Relaxed structures from a DFT study of As on Ga's site at the As core of the perfect 60° dislocation in GaAs (F-43m)

They can include metastable forms and reference structures, such as a clean host or a free molecule. Learned potentials proposed many of the starting structures, and made any amorphous part.

The defect in the dipole's cell (As289Ga287, charge +1, net moment 1 μB), relaxed in r2SCAN:
576
Lattice="18.9511 -19.7375 -0.8986 22.6495 19.7375 0.508 0 0 16.0337" pbc="T T T"
As 24.822 -0.433 -0.223
As 23.014 -3.708 0.017
Ga 18.338 -2.878 0.004
Ga 25.32 -2.869 0.019
Ga 23.18 -6.171 0.145
As 16.1 -3.75 0.094
As 20.658 -16.863 0.202
Ga 23.042 -16.036 0.195
As 23.198 -13.567 0.23
As 25.61 -10.274 0.232
Ga 20.929 -9.453 0.224
As 20.874 -6.992 0.166
As 27.958 -6.916 0.21
Ga 16.268 -6.193 0.227
As 30.336 -3.431 0.192
Ga 16.128 -16.033 0.267
As 16.279 -13.578 0.326
Ga 25.558 -12.764 0.253
Ga 18.582 -12.739 0.265
As 18.624 -10.283 0.268
Ga 27.955 -9.433 0.276
Ga 30.3 -5.986 0.276
Ga 14.07 -9.479 0.385
As 14.011 -7.056 0.39
Ga 11.643 -3.012 0.401
As 11.143 -0.628 0.357
As 11.785 -10.285 0.51
Ga 32.876 -2.735 0.495
Ga 9.466 -6.359 0.613
As 7.16 -7.057 0.724
As 9.457 -3.966 0.728
As 40.43 -0.437 0.66
As 33.505 -0.315 0.737
Ga 35.915 0.449 0.693
As 36.466 2.872 0.837
Ga 5.162 -2.869 0.87
Ga 1.201 0.44 1.043
Ga 32.143 3.969 1.007
Ga 34.447 7.046 0.96
As 5.72 -0.45 1.063
Ga 8.132 0.379 1.065
As 8.841 2.768 1.141
As 29.907 3.109 1.143
As 32.135 6.358 1.059
Ga 27.566 7.07 1.24
Ga 29.816 10.272 1.163
Ga 11.384 3.474 1.282
As 11.325 6.016 1.259
Ga 13.664 6.935 1.333
As 13.661 9.453 1.28
As 27.524 9.49 1.256
Ga 25.327 13.579 1.336
Ga 25.449 3.74 1.415
As 18.413 6.157 1.413
As 25.317 6.185 1.354
Ga 20.719 6.984 1.406
As 20.671 9.444 1.377
Ga 16.006 10.277 1.352
Ga 22.975 10.277 1.35
As 23.024 12.735 1.378
As 16.063 12.764 1.356
Ga 18.422 13.559 1.398
As 25.497 16.034 1.414
As 16.268 2.844 1.478
As 23.214 2.859 1.509
Ga 18.57 3.692 1.501
As 18.616 16.023 1.458
Ga 20.988 16.864 1.466
As 14.448 -0.53 1.582
Ga 16.685 0.396 1.679
Ga 23.619 0.421 1.739
As 21.361 -0.44 1.759
As 28.274 -0.356 1.778
As 19.518 -3.716 2.031
Ga 21.794 -2.881 1.992
As 26.603 -3.655 2.067
Ga 14.928 -2.927 2.078
Ga 28.948 -2.768 2.124
Ga 30.271 0.904 2.069
Ga 19.546 -16.023 2.217
Ga 22.045 -12.739 2.237
As 22.096 -10.272 2.228
Ga 24.424 -9.453 2.226
As 17.419 -7.011 2.232
As 24.389 -6.977 2.164
Ga 19.698 -6.171 2.163
Ga 26.715 -6.134 2.19
As 17.209 -16.881 2.255
As 19.715 -13.565 2.26
Ga 15.184 -12.727 2.345
As 29.12 -10.313 2.299
Ga 17.484 -9.458 2.278
As 31.476 -6.883 2.311
As 15.2 -10.292 2.375
Ga 12.866 -6.261 2.408
As 12.74 -3.844 2.392
Ga 10.636 -9.514 2.534
Ga 33.853 -6.119 2.456
As 34.013 -3.634 2.506
As 10.607 -7.111 2.592
Ga 36.449 -2.859 2.569
As 36.974 -0.429 2.684
Ga 39.356 0.424 2.674
Ga 6.067 -6.217 2.75
As 6.148 -3.784 2.849
Ga 8.444 -3.093 2.785
Ga 32.574 0.732 2.785
Ga 35.467 3.793 2.861
As 35.543 6.216 2.943
As 2.276 -0.418 3.039
As 33.177 3.087 2.979
As 9.028 -0.723 3.08
Ga 4.654 0.434 3.069
As 5.213 2.86 3.103
Ga 7.654 3.628 3.144
Ga 31 7.112 3.087
As 30.966 9.514 3.144
Ga 28.765 3.901 3.165
As 7.765 6.116 3.164
As 28.722 6.308 3.226
Ga 10.143 6.898 3.242
As 12.678 2.719 3.328
As 24.113 9.453 3.347
Ga 12.49 10.325 3.263
Ga 26.394 10.299 3.276
As 26.421 12.736 3.324
As 26.601 2.912 3.424
Ga 15.001 3.647 3.436
As 14.885 6.13 3.362
As 21.887 6.159 3.415
Ga 17.214 6.972 3.403
Ga 24.165 7.004 3.362
As 17.182 9.448 3.365
Ga 19.511 10.265 3.381
As 19.57 12.731 3.398
Ga 21.898 13.563 3.392
Ga 24.427 16.886 3.435
Ga 13.151 0.255 3.465
As 19.772 2.859 3.53
Ga 22.046 3.703 3.498
As 22.094 16.022 3.456
As 17.892 -0.443 3.734
Ga 20.157 0.412 3.723
Ga 27.043 0.497 3.729
As 24.822 -0.433 3.786
As 23.014 -3.709 4.025
Ga 18.332 -2.878 4.012
Ga 25.32 -2.869 4.027
As 16.093 -3.748 4.101
As 20.651 -16.861 4.215
Ga 23.028 -16.025 4.211
As 23.194 -13.56 4.243
As 25.609 -10.272 4.241
Ga 20.93 -9.456 4.232
As 20.874 -6.994 4.174
As 27.958 -6.918 4.218
Ga 16.264 -6.19 4.235
Ga 23.18 -6.172 4.153
As 30.336 -3.433 4.2
Ga 16.131 -16.033 4.274
As 16.28 -13.579 4.334
Ga 25.555 -12.761 4.261
Ga 18.585 -12.741 4.273
As 18.625 -10.285 4.276
Ga 27.954 -9.436 4.283
Ga 30.299 -5.988 4.283
Ga 14.068 -9.476 4.393
As 14.007 -7.052 4.396
Ga 11.635 -3.015 4.418
As 11.118 -0.642 4.373
As 11.783 -10.28 4.516
Ga 32.875 -2.735 4.503
Ga 9.467 -6.366 4.627
As 7.158 -7.054 4.729
As 9.461 -3.98 4.748
As 40.43 -0.436 4.668
As 33.506 -0.316 4.745
Ga 35.916 0.449 4.699
As 36.468 2.871 4.844
Ga 5.159 -2.861 4.878
Ga 1.2 0.442 5.049
Ga 32.143 3.969 5.015
Ga 34.446 7.049 4.967
As 5.71 -0.446 5.075
Ga 8.132 0.341 5.076
As 8.828 2.748 5.149
As 32.136 6.357 5.067
As 29.908 3.109 5.151
Ga 27.565 7.071 5.248
Ga 29.814 10.275 5.17
Ga 11.361 3.463 5.288
As 11.32 6.01 5.267
Ga 13.658 6.93 5.342
As 13.659 9.45 5.288
As 27.523 9.491 5.263
Ga 25.326 13.583 5.345
Ga 25.45 3.741 5.423
As 18.409 6.154 5.42
As 25.317 6.185 5.362
Ga 20.716 6.982 5.414
As 20.67 9.443 5.385
Ga 16.005 10.275 5.36
Ga 22.974 10.278 5.358
As 23.024 12.735 5.386
As 16.063 12.763 5.364
Ga 18.423 13.559 5.405
As 25.496 16.036 5.423
As 16.257 2.839 5.482
As 23.215 2.859 5.516
Ga 18.561 3.689 5.507
As 18.619 16.023 5.465
Ga 20.993 16.865 5.47
As 14.424 -0.533 5.591
Ga 16.664 0.391 5.69
Ga 23.619 0.42 5.746
As 21.361 -0.441 5.767
As 28.275 -0.357 5.786
As 19.516 -3.716 6.037
Ga 21.793 -2.881 5.999
As 26.603 -3.655 6.075
Ga 14.925 -2.923 6.088
Ga 28.948 -2.769 6.132
Ga 30.272 0.903 6.075
Ga 19.545 -16.023 6.231
As 22.096 -10.272 6.24
Ga 24.424 -9.453 6.236
As 17.418 -7.01 6.238
As 24.389 -6.977 6.173
Ga 19.698 -6.171 6.17
Ga 26.715 -6.135 6.198
As 17.208 -16.881 6.266
As 19.714 -13.565 6.271
Ga 22.044 -12.738 6.251
As 29.12 -10.313 6.307
Ga 17.484 -9.458 6.285
As 31.475 -6.883 6.318
Ga 15.184 -12.726 6.352
As 15.199 -10.291 6.381
Ga 12.865 -6.263 6.419
As 12.74 -3.848 6.402
Ga 10.637 -9.517 6.545
Ga 33.853 -6.119 6.463
As 34.012 -3.634 6.513
As 10.607 -7.116 6.605
Ga 36.447 -2.859 6.574
As 36.971 -0.429 6.692
Ga 39.352 0.424 6.68
Ga 6.067 -6.217 6.756
Ga 8.445 -3.094 6.798
Ga 32.575 0.732 6.793
As 6.148 -3.784 6.855
Ga 35.468 3.793 6.867
As 35.543 6.216 6.948
As 2.268 -0.418 7.05
As 33.177 3.086 6.987
As 9.023 -0.722 7.12
Ga 4.641 0.438 7.069
As 5.208 2.861 7.112
Ga 7.65 3.63 7.141
Ga 31 7.111 7.094
As 30.966 9.512 7.149
Ga 28.765 3.9 7.173
As 7.763 6.117 7.172
As 28.722 6.307 7.233
Ga 10.142 6.898 7.247
As 12.67 2.713 7.333
Ga 12.489 10.324 7.27
Ga 26.393 10.299 7.283
As 26.421 12.735 7.332
As 26.601 2.912 7.432
Ga 14.996 3.642 7.442
As 14.883 6.126 7.369
As 21.886 6.158 7.422
Ga 17.213 6.969 7.411
Ga 24.165 7.004 7.37
As 17.181 9.446 7.372
As 24.113 9.453 7.354
Ga 19.51 10.264 7.389
As 19.569 12.73 7.406
Ga 21.897 13.562 7.4
Ga 24.423 16.886 7.441
Ga 13.133 0.248 7.489
As 19.772 2.858 7.534
Ga 22.046 3.703 7.504
As 22.091 16.021 7.465
As 17.891 -0.444 7.739
Ga 20.155 0.411 7.729
Ga 27.044 0.497 7.737
As 24.823 -0.434 7.793
As 23.014 -3.708 8.033
Ga 18.334 -2.878 8.02
Ga 25.32 -2.87 8.035
As 16.095 -3.748 8.108
As 20.655 -16.863 8.228
Ga 23.039 -16.033 8.228
Ga 20.929 -9.453 8.24
As 20.873 -6.992 8.182
As 27.958 -6.916 8.226
Ga 16.265 -6.191 8.243
Ga 23.18 -6.171 8.161
As 30.336 -3.431 8.208
Ga 16.128 -16.033 8.283
As 16.279 -13.578 8.342
As 23.196 -13.565 8.257
Ga 25.557 -12.764 8.272
Ga 18.582 -12.739 8.282
As 18.624 -10.284 8.284
As 25.61 -10.274 8.251
Ga 27.954 -9.433 8.29
Ga 30.3 -5.987 8.291
Ga 14.069 -9.478 8.402
As 14.009 -7.054 8.405
Ga 11.635 -3.027 8.429
As 11.104 -0.657 8.428
As 11.786 -10.287 8.524
Ga 32.876 -2.735 8.511
Ga 9.465 -6.37 8.639
As 7.158 -7.063 8.732
As 40.421 -0.438 8.676
Ga 35.916 0.45 8.708
As 9.456 -3.981 8.764
As 33.506 -0.315 8.753
Ga 5.154 -2.872 8.881
As 36.466 2.872 8.852
Ga 32.143 3.969 9.023
Ga 34.447 7.044 8.974
As 5.689 -0.448 9.082
Ga 1.188 0.442 9.055
Ga 8.084 0.376 9.076
As 32.135 6.357 9.075
As 8.829 2.76 9.156
As 29.907 3.108 9.159
Ga 29.814 10.267 9.175
Ga 11.376 3.47 9.298
As 11.322 6.014 9.275
Ga 27.565 7.068 9.255
As 13.66 9.451 9.295
As 27.522 9.487 9.27
Ga 25.449 3.739 9.43
As 18.412 6.154 9.427
As 25.316 6.183 9.369
Ga 13.662 6.932 9.35
Ga 20.717 6.982 9.421
As 20.67 9.443 9.393
Ga 16.005 10.275 9.367
Ga 22.974 10.276 9.366
As 23.022 12.733 9.394
As 16.061 12.763 9.371
Ga 18.42 13.558 9.412
Ga 25.325 13.578 9.352
As 25.491 16.032 9.43
As 16.266 2.84 9.484
As 23.214 2.858 9.524
Ga 18.568 3.689 9.512
As 18.613 16.022 9.471
Ga 20.983 16.863 9.475
As 14.431 -0.535 9.598
Ga 16.671 0.391 9.697
As 21.362 -0.441 9.773
As 28.275 -0.357 9.794
Ga 23.619 0.42 9.754
As 19.517 -3.716 10.045
Ga 21.794 -2.881 10.007
As 26.603 -3.655 10.083
Ga 14.932 -2.926 10.096
Ga 28.948 -2.768 10.141
Ga 30.271 0.903 10.085
Ga 19.541 -16.021 10.237
As 22.095 -10.269 10.247
Ga 24.423 -9.451 10.243
As 17.419 -7.011 10.246
As 24.388 -6.976 10.181
Ga 19.698 -6.171 10.178
Ga 26.715 -6.134 10.206
As 17.205 -16.881 10.274
As 19.713 -13.563 10.279
Ga 22.042 -12.735 10.258
As 29.122 -10.306 10.315
Ga 17.484 -9.458 10.294
As 31.477 -6.879 10.326
Ga 15.184 -12.728 10.361
As 15.2 -10.293 10.39
Ga 12.869 -6.268 10.43
As 12.748 -3.852 10.41
Ga 33.855 -6.117 10.471
As 34.013 -3.633 10.522
Ga 10.639 -9.528 10.551
As 10.613 -7.128 10.608
Ga 36.449 -2.858 10.584
As 36.971 -0.428 10.701
Ga 39.352 0.425 10.691
Ga 6.071 -6.233 10.758
Ga 8.439 -3.1 10.816
Ga 32.575 0.732 10.801
As 6.143 -3.8 10.856
Ga 35.467 3.792 10.877
As 33.177 3.087 10.996
As 35.542 6.215 10.958
As 9.094 -0.697 11.115
As 2.247 -0.424 11.058
Ga 4.613 0.434 11.063
As 5.226 2.85 11.135
Ga 30.999 7.11 11.103
Ga 7.676 3.631 11.158
Ga 28.764 3.9 11.181
As 7.772 6.121 11.187
As 28.721 6.307 11.242
As 30.966 9.512 11.159
As 12.701 2.731 11.339
Ga 10.151 6.908 11.255
Ga 12.493 10.33 11.277
Ga 26.393 10.293 11.29
As 26.419 12.729 11.338
As 26.601 2.912 11.441
Ga 15.021 3.651 11.447
As 14.892 6.134 11.377
As 21.886 6.157 11.431
Ga 17.219 6.973 11.418
Ga 24.164 7.001 11.377
As 17.183 9.449 11.38
As 24.112 9.449 11.363
Ga 19.511 10.264 11.397
As 19.566 12.729 11.413
Ga 21.892 13.559 11.406
Ga 24.408 16.878 11.443
Ga 13.159 0.268 11.494
As 19.771 2.858 11.543
Ga 22.045 3.702 11.513
As 22.078 16.018 11.47
As 17.898 -0.444 11.745
Ga 20.16 0.412 11.736
Ga 27.043 0.497 11.746
As 24.823 -0.433 11.801
As 23.014 -3.708 12.042
Ga 18.337 -2.879 12.028
Ga 25.32 -2.869 12.044
As 16.099 -3.751 12.116
As 20.651 -16.86 12.233
Ga 23.03 -16.027 12.23
Ga 20.929 -9.453 12.249
As 20.874 -6.992 12.191
As 27.958 -6.915 12.235
Ga 23.18 -6.171 12.17
As 30.336 -3.431 12.217
Ga 16.127 -16.033 12.292
As 23.195 -13.56 12.262
Ga 25.556 -12.758 12.279
Ga 18.582 -12.739 12.291
As 18.624 -10.283 12.293
As 25.609 -10.27 12.259
Ga 27.955 -9.433 12.3
Ga 16.268 -6.194 12.251
Ga 30.3 -5.986 12.3
As 16.278 -13.579 12.351
Ga 14.07 -9.482 12.41
As 14.012 -7.058 12.414
Ga 11.654 -3.026 12.439
As 11.785 -10.287 12.535
Ga 32.876 -2.735 12.52
As 11.147 -0.639 12.459
Ga 9.47 -6.39 12.638
As 7.157 -7.059 12.745
As 9.481 -4 12.75
As 40.423 -0.435 12.687
Ga 35.915 0.449 12.718
As 33.505 -0.315 12.762
Ga 5.08 -2.983 12.879
As 36.465 2.872 12.862
Ga 32.142 3.969 13.032
Ga 34.446 7.044 12.985
As 5.56 -0.577 13.065
Ga 1.19 0.445 13.071
As 8.005 0.357 13.098
As 32.134 6.357 13.084
As 8.953 2.837 13.169
As 29.907 3.109 13.168
Ga 29.814 10.269 13.186
Ga 11.458 3.53 13.313
As 11.35 6.056 13.284
Ga 27.565 7.069 13.264
As 13.67 9.47 13.304
As 27.522 9.489 13.28
Ga 25.449 3.74 13.439
As 18.41 6.153 13.437
As 25.316 6.184 13.379
Ga 13.684 6.959 13.359
Ga 20.715 6.977 13.431
As 20.663 9.436 13.402
Ga 16.014 10.286 13.376
Ga 22.966 10.262 13.375
As 23.003 12.714 13.403
As 16.066 12.771 13.381
Ga 25.302 13.54 13.359
Ga 18.425 13.562 13.422
As 25.428 15.984 13.437
As 16.265 2.841 13.5
As 23.214 2.859 13.533
Ga 18.567 3.689 13.524
As 18.618 16.026 13.482
Ga 20.989 16.865 13.489
As 14.449 -0.538 13.601
Ga 16.685 0.394 13.704
As 21.363 -0.44 13.782
As 28.274 -0.357 13.803
Ga 23.62 0.421 13.762
Ga 21.795 -2.881 14.016
As 19.518 -3.716 14.055
As 26.603 -3.655 14.092
Ga 14.939 -2.931 14.105
Ga 28.948 -2.768 14.15
Ga 30.271 0.903 14.093
Ga 19.541 -16.021 14.246
As 24.389 -6.976 14.19
Ga 19.699 -6.171 14.187
Ga 26.715 -6.134 14.215
As 17.206 -16.881 14.283
As 19.713 -13.563 14.287
Ga 22.042 -12.735 14.266
As 22.095 -10.269 14.255
As 29.123 -10.306 14.325
Ga 17.484 -9.458 14.302
Ga 24.424 -9.451 14.253
As 17.42 -7.011 14.256
As 31.477 -6.879 14.336
Ga 15.184 -12.728 14.37
As 15.2 -10.293 14.4
Ga 12.87 -6.271 14.435
As 12.754 -3.854 14.421
Ga 33.855 -6.116 14.481
As 34.014 -3.632 14.531
Ga 10.638 -9.522 14.563
As 10.611 -7.121 14.621
Ga 36.449 -2.858 14.594
As 36.971 -0.428 14.711
Ga 39.352 0.425 14.702
Ga 6.066 -6.234 14.778
Ga 8.434 -3.141 14.771
Ga 32.574 0.732 14.811
As 6.133 -3.802 14.867
Ga 35.467 3.792 14.886
As 33.176 3.087 15.005
As 35.542 6.215 14.968
As 9.024 -0.751 15.103
As 2.27 -0.423 15.061
Ga 4.65 0.427 15.102
As 5.233 2.849 15.113
Ga 30.999 7.112 15.112
Ga 7.68 3.633 15.16
Ga 28.764 3.901 15.19
As 7.774 6.122 15.184
As 30.966 9.514 15.169
As 28.721 6.308 15.251
Ga 10.153 6.908 15.268
Ga 12.493 10.33 15.289
Ga 26.393 10.292 15.302
As 26.416 12.727 15.349
As 12.705 2.729 15.36
As 26.6 2.912 15.45
As 14.894 6.137 15.388
As 21.886 6.158 15.44
Ga 17.22 6.975 15.429
Ga 24.164 7.001 15.388
As 24.111 9.449 15.372
As 17.184 9.451 15.39
Ga 19.512 10.265 15.407
As 19.568 12.731 15.424
Ga 21.895 13.56 15.419
Ga 13.186 0.264 15.497
Ga 15.021 3.655 15.468
Ga 22.046 3.703 15.522
As 22.084 16.02 15.484
Ga 24.415 16.88 15.466
As 19.772 2.859 15.554
Ga 20.163 0.413 15.746
As 17.901 -0.443 15.755
Ga 27.043 0.497 15.755
